First-principles data

Q: What does harmonic transition-state theory on RPBE//rev-vdW-DF2 give for the H-transfer step from adsorbed CH3NH to the W(110) surface, CH3NH* → CH3N* + H*?
A: The log10 of the forward rate constant in s⁻¹ (200 °C) is 10.1, the log10 of the forward rate constant in s⁻¹ (300 °C) is 10.7, the log10 of the forward rate constant in s⁻¹ (400 °C) is 11.1 and the log10 of the backward rate constant in s⁻¹ (300 °C, per site at unit coverages) is 0.2.

Task: estimate the harmonic transition-state theory on RPBE//rev-vdW-DF2 result for SiClI2* -> SiClI* + I* on δ-Ni2Si(100) with Ni termination, in the b < a < c setting (remark: a bond is so stretched that an adsorbate may be little more than its pieces; the path may not begin at the reactant's pose; no saddle was found on the path).
Answer: log10 of the forward rate constant in s⁻¹ (200 °C) 13.0, log10 of the forward rate constant in s⁻¹ (300 °C) 13.1 and log10 of the forward rate constant in s⁻¹ (400 °C) 13.1